Simulation summary

Task: estimate the RPBE-D3//r²SCAN+rVV10 result for HF on clean amorphous InGaZnO4 (adsorbed as the whole molecule, 0.86 per square nanometre) (remark: not checked against measurements; one small patch, and a learned potential made the glass; at best metastable, as a reacted form is lower in r2SCAN+rVV10).
Answer: binding energy to the surface (negative if bound) -0.64 eV